Calculations on Si(111) terminated with 2/3 F and 1/3 CN under +2% strain with PBEsol yield a grafting energy of -0.537 eV per site.

Calculations on orthorhombic Re₂YSiC (Cmcm, No. 63) with r2SCAN yield a formation energy of -0.54 eV/atom.

With r²SCAN+rVV10, we obtain for Nb3TeCl7 (P3m1) a volume of 24.8 Å³/atom.

Calculations on the (001) facet of orthorhombic W₃TaB₄ (Amm2, No. 38) with learned potential, on a structure that it relaxed and DFT didn't yield an adsorption energy of H by a learned potential, which relaxed the structure of -0.23 eV, an adsorption energy of OH by a learned potential, which relaxed the structure of -0.58 eV and an adsorption energy of H less that of OH by a learned potential, which relaxed the structure of 0.35 eV.

With PBE, we obtain for Rh/Ru(0001) at +1.5% strain, 120 °C a d-band centre of -2.02 eV, a lowest exchange energy with the second layer of 0.40 eV, a CO adsorption energy of -1.66 eV, a C-O stretch of atop CO of 2021 cm⁻¹ and a CO coverage of 0.75 ML.

With r²SCAN with spin-orbit coupling, ΔSCF scaled to measurement, we obtain for rhombohedral ScLiCs₂Br₆ (R3̄m, No. 166) an energy of Bi³⁺'s A band in absorption of 3.26 eV.

With PBE, we obtain for a layer of Rh₃Au on the (0001) face of ruthenium (strain +1.5%, temperature 120 °C) a d-band centre of -1.88 eV, a lowest exchange energy with the second layer of 0.57 eV, a CO adsorption energy of -1.69 eV, a C-O stretch of atop CO of 2024 cm⁻¹ and a CO coverage of 0.50 ML.

With GLLB-SC, we obtain for tetragonal In₂HgSe₄ (I4̄2m, No. 121) a theoretical excess of the least direct gap over the band gap in GLLB-SC of 0.00 eV.